Calculated properties

MACE-MPA-0 (machine-learned potential) predicts that a neutral niobium vacancy defect in tetragonal NbN (No. 109) (N-rich case, periodic cell with 36 atoms) has a formation energy of 0.10 eV.

RPBE predicts that a sheet of InFe3O4Cl4 (remark: not the ground state) has a work function of 6.31 eV.

PBE+D3(BJ) predicts that a neutral Te-on-Se antisite in TaNbSe2Te2 (P-6m2) (24-atom cell) (remark: doubtful) has a density of states within about 0.4 eV of the Fermi level of 0.763 states/eV per atom.

LDA predicts that a two-dimensional crystal of monoclinic WMoO4 (No. 8) (layer count 1) (remark: doubtful: it includes the strain energy of another functional's geometry) has a formation energy of -2.32 eV per atom.

MACE-MPA-0+D3(BJ) (machine-learned potential) predicts that rhombohedral In2AlGaO6 (No. 146) has a shear modulus (Hill average) of 73.93 GPa, a Young's modulus (Hill average) of 191.2 GPa, an elastic constant C11 of 326.2 GPa, an elastic constant C12 of 136.6 GPa, an elastic constant C13 of 74.37 GPa and an elastic constant C33 of 215.7 GPa.

r²SCAN predicts that a neutral manganese-on-strontium antisite defect in Ruddlesden-Popper Sr2MnO4 (calculated in a cell of 28 atoms) has a net spin moment of the cell of 5 μB.

PBEsol gives monoclinic In2GaAlP4 (No. 6) an electron effective mass of 0.13 electron masses.

WC gives a neutral Si-on-Sn antisite in Sn2GeSiO8 (C2) (24-atom cell, from the pure elements) (remark: doubtful: it includes the strain energy of another functional's geometry) a formation energy of -4.03 eV.

PBE+D3(BJ) predicts that monoclinic NbSnS4 (No. 10) has a mean spacing of the layers of 5.593 Å.

PBE predicts that sulvanite-type Cu3NbS4 (No. 215) has a mean electronic relative permittivity of 6.355, a long-wavelength refractive index (mean over directions) of 2.521 and a birefringence (extraordinary less ordinary index) of 0.000.

PBE+D3(BJ) gives a two-dimensional crystal of tetragonal CuSnO2 (No. 99) (layer count 1) a mean distance to the nearest neighbour of 2.022 Å, a height between the outermost atoms of 1.556 Å and a lattice constant a of 3.821 Å.

r²SCAN+D3(BJ)-ATM gives a copper-for-zinc substitution (site 1 of 3) in monoclinic MgCd3Zn4O8 (No. 8) (25% Cu-doped) a net spin moment of the cell of 1 μB and a largest spin moment on one atom of 0.649 μB.